Relaxed structures from a DFT study of an N vacancy near the interface of SiO2 on the polar faces of Al0.25Ga0.75N

They can include metastable forms and reference structures, such as a clean host or a free molecule. Learned potentials proposed many of the starting structures, and made any amorphous part.

A periodic cell (Al40Ga118H12N149O146Si66, charge +2, net moment 1 μB), relaxed in HSE06:
531
Lattice="11.0371 11.4701 0 -11.9201 11.4701 0 0.8757 -0.6175 24.9292" pbc="T T T"
N 2.288 8.839 0.435
N -2.98 7.174 0.491
N -9.172 8.834 0.459
N -3.403 18.637 0.487
N -6.85 11.056 0.6
N 4.633 11.104 0.593
N -2.072 4.157 0.694
N 3.278 5.687 0.712
N 0.163 6.443 0.705
N -6.052 7.929 0.698
N -2.513 15.625 0.698
N -5.665 16.329 0.739
N 2.859 17.187 0.732
N -0.269 17.91 0.722
N 5.425 7.918 0.802
N -0.726 9.561 0.848
N 7.797 10.344 0.844
N 5.803 16.363 0.753
N -1.101 1.133 0.94
N 1.031 3.386 0.858
N -3.692 10.314 0.858
N -10.031 11.881 0.882
N 1.444 11.886 0.871
N -1.546 12.602 0.939
N -4.688 13.361 0.881
N 6.789 13.38 0.879
N 0.597 14.863 0.861
N -1.16 21.03 0.861
N -7.782 14.154 0.966
N 3.696 14.178 0.959
Ga 4.047 9.36 1.126
Ga -1.187 7.71 1.23
Ga 7.305 8.531 1.246
Ga -7.378 9.294 1.222
Ga -3.884 16.868 1.249
Ga -1.6 19.177 1.242
Ga -0.323 4.698 1.338
Ga -3.447 5.408 1.252
Al 5.003 6.082 1.324
Ga 1.917 7.024 1.254
Ga -4.255 8.505 1.309
Al -10.415 10.061 1.283
Al 1.041 10.072 1.275
Ga -8.168 12.305 1.321
Ga 3.296 12.343 1.313
Ga -0.759 16.165 1.346
Ga 1.492 18.503 1.273
Ga -2.458 2.396 1.41
Ga 2.78 3.949 1.431
Al -1.993 10.854 1.439
Al 9.502 10.861 1.444
Ga -5.124 11.541 1.356
Ga 6.363 11.568 1.357
Ga -2.902 13.858 1.413
Ga 2.348 15.45 1.433
Al 4.583 17.643 1.382
Al 0.597 1.648 1.463
Al 0.151 13.126 1.46
Ga -6.004 14.614 1.507
Ga 5.472 14.647 1.507
N -3.438 5.451 3.244
N 5.001 6.2 3.244
N 1.981 7.014 3.248
N -1.199 7.721 3.213
N 7.181 8.494 3.23
N -7.367 9.228 3.227
N 4.082 9.261 3.178
N 1.102 9.986 3.195
N -1.647 19.191 3.226
N 0.665 21.453 3.207
N 0.632 1.644 3.328
N -0.303 4.692 3.287
Al 5.411 7.996 3.266
N -4.314 8.484 3.26
N -2.031 10.797 3.314
N 9.444 10.791 3.322
N -5.142 11.56 3.309
N 6.344 11.556 3.311
N -8.187 12.326 3.296
N 3.286 12.333 3.289
N 0.189 13.116 3.325
N -0.749 16.162 3.294
N -3.886 16.93 3.25
N 4.57 17.689 3.284
N 1.534 18.485 3.263
N 2.812 4 3.369
N -2.943 13.88 3.358
N 8.538 13.877 3.355
N -6.006 14.682 3.422
N 5.474 14.675 3.42
N 2.369 15.471 3.368
Ga 1.029 3.437 3.944
Ga -2.084 4.215 3.925
Al 3.255 5.751 3.898
Ga 0.161 6.482 3.871
Ga -2.962 7.223 3.895
Al -6.049 7.989 3.868
Al 2.372 8.76 3.855
Ga -0.699 9.501 3.857
Ga -3.815 10.272 3.915
Ga 7.666 10.28 3.916
Ga -6.899 11.017 3.922
Ga 4.58 11.042 3.896
Ga -9.963 11.797 3.878
Ga 1.509 11.801 3.872
Ga -1.591 12.594 3.928
Ga 9.888 12.599 3.925
Ga -7.794 14.121 3.948
Ga 3.684 14.136 3.947
Ga 0.593 14.908 3.948
Ga -2.521 15.68 3.927
Al -5.591 16.446 3.914
Al 5.885 16.45 3.923
Al 2.827 17.223 3.912
Ga -0.266 17.95 3.874
Ga -3.4 18.69 3.895
Al 1.951 20.23 3.886
Ga -1.126 20.973 3.862
Ga -4.703 13.339 3.968
Ga 6.777 13.353 3.972
N 3.253 5.772 5.81
N 0.195 6.451 5.847
N -2.947 7.248 5.848
N -6.057 8.027 5.779
N 2.382 8.724 5.784
N -0.701 9.512 5.808
N -9.977 11.813 5.824
N 1.505 11.807 5.822
N 5.891 16.442 5.818
N -5.593 16.468 5.817
N 2.798 17.228 5.814
N 1.968 20.212 5.813
N -1.138 20.983 5.813
N 0.999 3.447 5.877
N -2.032 4.215 5.872
N -3.85 10.31 5.873
N 7.616 10.26 5.89
N -6.875 11.011 5.887
N 4.623 11.029 5.86
N -1.595 12.586 5.864
N 9.881 12.584 5.862
N -4.72 13.313 5.904
N 6.759 13.299 5.907
N -7.8 14.125 5.889
N 3.68 14.124 5.886
N 0.557 14.915 5.879
N -2.482 15.699 5.876
N -0.251 17.922 5.85
N -3.419 18.746 5.862
Al 1.919 6.977 6.431
Ga -2.048 10.784 6.448
Al 1.498 18.455 6.423
Ga 0.624 1.621 6.474
Ga 2.773 3.936 6.463
Al -0.295 4.699 6.455
Ga -3.394 5.468 6.517
Ga -1.173 7.745 6.463
Ga -4.298 8.508 6.497
Al -7.328 9.254 6.452
Ga 4.048 9.337 6.525
Ga 1.03 10.049 6.466
Ga 9.468 10.796 6.454
Al -5.149 11.554 6.485
Al 6.342 11.559 6.498
Ga -8.216 12.306 6.482
Ga 3.248 12.339 6.484
Ga 0.178 13.096 6.475
Ga -2.929 13.869 6.459
Ga 8.547 13.874 6.46
Ga -6.016 14.631 6.494
Ga 5.464 14.661 6.49
Ga 2.343 15.437 6.458
Al -0.73 16.166 6.456
Ga -3.829 16.938 6.534
Ga 4.577 17.72 6.502
Ga -1.576 19.214 6.465
Ga 0.63 21.505 6.46
Ga 4.973 6.086 6.603
Al 7.422 8.571 6.612
N -0.287 4.67 8.337
N 1.94 6.963 8.323
N -0.732 16.139 8.337
N 1.493 18.434 8.322
N 0.655 1.577 8.414
N 2.817 3.926 8.392
N -1.191 7.774 8.408
N 7.144 8.482 8.435
N -7.295 9.234 8.364
N 4.18 9.231 8.433
N -10.407 10.095 8.421
N 1.079 10.092 8.424
N -2.031 10.767 8.381
N 9.443 10.764 8.384
N -5.154 11.58 8.379
N 6.324 11.575 8.386
N -8.243 12.359 8.432
N 3.241 12.353 8.431
N 0.219 13.045 8.415
N -2.936 13.856 8.374
N 8.542 13.854 8.375
N -6.048 14.703 8.44
N 5.431 14.698 8.441
N 2.374 15.391 8.389
N -1.64 19.243 8.407
N -3.436 5.445 8.467
N -6.412 6.247 8.493
N 5.062 6.24 8.524
N -4.338 8.483 8.459
N -3.882 16.916 8.476
Ga 0.119 6.463 8.949
Al -7.799 14.145 8.946
Al 3.681 14.153 8.943
Ga -0.31 17.931 8.943
Ga 1.948 20.232 8.919
Ga 1.031 3.389 9.041
Ga -2.058 4.168 9.018
Ga 2.358 8.747 8.961
Ga -3.813 10.282 9.002
Ga 7.67 10.307 9.029
Ga -6.911 11.042 9.027
Ga -1.602 12.569 8.974
Ga 9.875 12.576 8.978
Ga -4.702 13.374 9.026
Ga 6.774 13.391 9.028
Ga 0.598 14.86 9.038
Ga -2.49 15.628 9.022
Ga 2.842 17.157 9.031
Ga 3.251 5.683 9.07
Ga -2.96 7.242 9.105
Al -6.049 8.009 9.15
Ga -0.701 9.54 9.089
Ga 4.571 11.071 9.065
Al -9.956 11.839 9.053
Al 1.524 11.842 9.061
Al 5.884 16.426 9.136
Ga -3.381 18.693 9.13
Ga -1.129 21.011 9.092
Al 5.441 8.005 9.176
Al -5.58 16.403 9.167
N -7.828 14.199 10.777
N 3.651 14.197 10.774
N -2.04 4.103 10.924
N 0.16 6.487 10.865
N 2.358 8.68 10.881
N -3.776 10.292 10.915
N 7.702 10.289 10.929
N -1.614 12.586 10.872
N 9.861 12.582 10.874
N -2.482 15.576 10.927
N -0.281 17.96 10.862
N 1.924 20.158 10.851
N 0.995 3.307 10.981
N 3.201 5.726 11.033
N -2.937 7.244 11.042
N -6.942 11.024 11.011
N 4.536 11.028 11.03
N -9.92 11.859 10.998
N 1.565 11.861 11.006
N -4.661 13.386 10.97
N 6.817 13.385 10.973
N 0.553 14.779 10.979
N 2.766 17.194 11.009
N -6.13 8.079 11.137
N 5.353 8.078 11.143
N -0.643 9.585 11.081
N -5.601 16.399 11.107
N 5.878 16.403 11.094
N -3.382 18.713 11.052
N -1.083 21.052 11.083
Al 1.868 6.949 11.232
Al 1.441 18.425 11.181
Ga -0.282 4.669 11.526
Ga -5.119 11.579 11.515
Ga 6.361 11.589 11.533
Ga -8.11 12.47 11.505
Ga 3.371 12.485 11.536
Al -2.891 13.837 11.549
Ga -0.717 16.142 11.526
Al 0.553 1.534 11.555
Ga -10.286 10.052 11.59
Ga 1.18 10.061 11.6
Ga -2.042 10.835 11.556
Ga 9.445 10.833 11.568
Al 0.111 13.009 11.556
Al 8.588 13.839 11.55
Ga -6.097 14.543 11.588
Ga 5.382 14.557 11.575
Ga 2.311 15.365 11.644
Ga 2.749 3.881 11.658
Ga -3.313 5.409 11.66
Ga -1.147 7.741 11.743
Ga -4.256 8.543 11.68
Ga 7.227 8.542 11.7
Al -7.53 9.335 11.651
Al 3.944 9.34 11.673
Ga -3.752 16.871 11.673
Ga -1.574 19.21 11.747
Ga 4.977 6.212 11.815
Ga 4.535 17.689 11.799
O 4.616 13.443 13.024
O -6.858 13.453 13.029
O -8.809 9.742 13.101
O 2.683 9.75 13.114
O 0.234 0.93 13.163
H 2.803 3.777 13.179
O -0.206 12.399 13.163
O -2.593 13.603 13.235
O 8.881 13.597 13.236
H 2.365 15.247 13.165
O -0.087 5.153 13.255
H -0.923 7.853 13.259
O -4.98 11.404 13.282
O 6.5 11.4 13.295
O -0.539 16.625 13.255
H -1.385 19.322 13.267
O -2.771 5.249 13.366
O -3.951 8.92 13.443
O -3.224 16.721 13.38
O 7.527 8.918 13.46
O 4.978 6.048 13.632
O 4.532 17.515 13.62
O -2.397 11.04 13.712
O 9.084 11.037 13.716
Si -1.618 12.547 13.948
Si -3.984 10.41 14.033
Si 7.5 10.41 14.046
Si 9.862 12.549 13.951
Si -1.39 5.235 14.188
Si -1.836 16.706 14.193
O 3.255 7.687 14.609
Si -6.724 13.739 14.645
Si 4.749 13.735 14.641
O 2.821 19.165 14.612
Si -8.484 9.275 14.681
Si 3.002 9.27 14.691
O -5.549 14.88 14.768
O 5.929 14.87 14.765
O -7.098 10.044 14.909
O 4.398 10.02 14.922
Si 4.125 6.354 14.966
Si 3.685 17.826 14.956
O -8.196 14.181 15.142
O 3.278 14.183 15.135
O -1.311 3.991 15.207
O 2.99 5.219 15.231
O -1.39 6.544 15.172
O -1.757 15.465 15.214
O 2.546 16.693 15.223
O -1.834 18.018 15.175
O -0.844 1.451 15.481
O 5.148 12.472 15.548
O -1.287 12.922 15.478
O -4.566 10.474 15.55
O 6.92 10.48 15.563
O -6.317 12.48 15.552
O 1.154 3.225 15.685
O 0.709 14.698 15.68
Si 2.683 3.741 15.822
O -9.602 9.542 15.815
O 1.884 9.538 15.823
Si 2.239 15.217 15.814
O -3.735 5.581 15.876
Si -6.112 10.912 15.851
Si 5.37 10.909 15.858
O -4.18 17.058 15.884
Si -0.411 2.945 16.008
Si -0.854 14.414 16.007
Si -4.809 15.544 16.061
Si 6.67 15.54 16.056
O -6.452 6.576 16.325
O 5.022 6.58 16.334
Si -2.542 6.657 16.283
Si -2.985 18.131 16.287
O -2.843 8.253 16.52
O 8.633 8.257 16.524
O -0.56 9.638 16.645
O -1.004 21.112 16.648
O -3.792 14.485 16.73
O 7.688 14.481 16.727
O -6.008 15.741 17.135
O 5.472 15.739 17.131
Si 0.963 9.38 17.166
Si 0.522 20.855 17.163
Si -2.008 9.379 17.349
O -6.594 10.566 17.344
O 2.968 3.786 17.388
Si 9.47 9.381 17.353
O 4.889 10.568 17.351
O 2.524 15.262 17.38
O -0.867 3.049 17.567
O -2.867 10.73 17.624
O 8.611 10.732 17.631
O -1.308 14.515 17.568
Si 5.572 5.762 17.661
O -2.029 6.162 17.736
Si 5.133 17.231 17.654
O -2.471 17.634 17.739
O 1.077 7.923 17.913
O 0.637 19.399 17.91
Si -2.422 2.961 18.065
Si -2.863 14.428 18.067
O -10.053 10.528 18.236
O 1.426 10.524 18.238
O -4.573 6.271 18.48
O 6.903 6.271 18.486
O 4.376 5.63 18.727
Si 2.678 16.076 18.742
O 3.935 17.101 18.719
Si 3.122 4.601 18.75
O -1.601 8.905 18.848
Si -3.067 5.767 18.915
Si -6.547 10.999 18.9
Si 4.933 11.004 18.906
Si -3.45 11.497 18.95
O -3.06 13.049 18.858
O 8.422 13.053 18.859
Si -3.509 17.235 18.915
O -2.045 20.376 18.852
O 1.817 5.527 18.983
Si 8.029 11.502 18.954
O 1.374 17.003 18.979
O -2.915 4.155 19.058
O -7.427 12.349 19.118
O 4.049 12.35 19.12
O -3.353 15.625 19.061
O -5.02 11.374 19.168
O 6.459 11.381 19.175
Si 1.374 7.052 19.274
Si 0.935 18.529 19.271
O 3.392 3.419 19.805
O -7.033 9.717 19.786
O 4.453 9.716 19.79
Si -10.235 11.085 19.76
Si 1.243 11.084 19.761
O 2.942 14.891 19.795
O 2.105 1.162 19.966
O 2.602 7.795 20.016
O 1.662 12.63 19.968
O 2.157 19.268 20.022
Si -8.335 13.312 20.071
Si 3.14 13.317 20.068
Si -1.528 9.834 20.181
Si 9.95 9.839 20.182
O -0.284 10.852 20.195
O 11.195 10.854 20.194
O -2.585 6.483 20.276
O 0.089 6.887 20.269
O -2.814 10.787 20.261
O 8.664 10.791 20.266
O -3.032 17.956 20.277
O -0.356 18.366 20.261
Si -8.212 9.094 20.712
Si 3.268 9.091 20.705
O 2.148 10.249 20.806
O -9.333 10.252 20.808
Si -1.307 7.119 21.042
Si -1.751 18.596 21.032
O -1.455 8.709 21.319
O -1.908 20.183 21.322
O -7.583 13.353 21.5
O 3.894 13.369 21.495
O -6.125 11.21 22.097
O 5.35 11.23 22.093
O 3.643 8.644 22.235
O -7.84 8.655 22.241
O -1.834 17.93 22.545
O -1.388 6.456 22.556
Si -6.675 12.622 22.589
Si 4.799 12.646 22.59
O 5.373 4.203 23.228
O -5.328 8.634 23.179
O 4.919 15.669 23.24
O 0.006 4.277 23.298
O 2.763 4.724 23.32
O 1.544 7.321 23.255
O 6.122 8.664 23.325
O -0.44 15.765 23.306
O 1.119 18.784 23.273
O -1.268 1.914 23.403
O -2.691 4.101 23.399
O -4.077 6.251 23.41
O -5.482 13.403 23.372
O -1.718 13.396 23.399
O 5.993 13.413 23.381
O -3.132 15.594 23.403
O 2.325 16.167 23.364
O 1.564 0.88 23.53
O 7.397 6.269 23.455
Si 2.686 8.39 23.532
Ga -5.45 10.371 23.529
Ga 6.045 10.43 23.529
O 1.106 12.358 23.526
O 4.699 6.608 23.599
O -2.745 8.326 23.584
O 8.733 8.325 23.607
O -1.136 10.345 23.649
O 10.365 10.342 23.636
O -3.709 10.906 23.597
O 7.795 10.916 23.563
O 4.239 18.084 23.56
Si 2.271 19.846 23.557
Ga 1.193 5.575 23.669
Si -2.521 6.741 23.677
O -9.456 9.86 23.699
O 2.014 9.876 23.675
O -7.779 12.122 23.746
O 3.689 12.135 23.739
Ga -4.889 15.157 23.707
Ga 6.583 15.192 23.725
Ga 0.769 17.042 23.688
Si -2.951 18.205 23.673
Si -1.264 3.461 23.805
Si 4.21 5.067 23.835
Si -1.704 14.939 23.807
Ga -0.182 0.592 23.88
Si -5.323 7.233 23.85
Si 6.156 7.232 23.91
Ga -0.641 12.063 23.881
Si 3.773 16.549 23.858
Si -2.609 9.85 24.016
Si 8.89 9.863 23.997
Si 2.28 11.426 24.039
Si -9.187 11.411 24.051
H 1.933 2.743 24.763
H 0.086 9.045 24.759
H -3.847 12.71 24.786
H 7.63 12.738 24.785
H 1.501 14.228 24.767
H -0.334 20.511 24.77
H -6.814 13.568 24.881
H 4.67 13.598 24.875
